Computed values

HF/trifluoroacetic acid at 180 °C and 3000 Pa by PBE-D3 (remark: the pressure is the additive's, beside 1,000 Pa of HF) -> nitride-surface TS energy for the helper-assisted pathway -0.64 eV, branching fraction of the additive-assisted channel in nitride etching 0.97, energy of the additive-mediated transition state on the oxide surface 0.03 eV, log10 of the selectivity toward nitride 5.85